At the PBEsol level, a monoclinic RhNbO₄(010) slab (P2/c) (slab thickness = 17.1 Å) shows a surface formation energy of 1.58 J m-2.
According to HSE06, a cubic FeSeS(001) slab (P2₁3) (slab thickness = 5.5 Å) has a surface formation energy of 0.91 J m-2.
According to EAM (force field), a monoclinic PdAuAg₄(010) slab (C2/m) (slab thickness = 4.1 Å) has a surface formation energy of 1.10 J m-2.
At the HSE06 level, a tetragonal LaPtInGa₂(100) slab (P4/nmm) (slab thickness = 4.4 Å) (remark: doubtful: it includes the strain energy of another functional's geometry) shows a surface formation energy of 1.06 J m-2.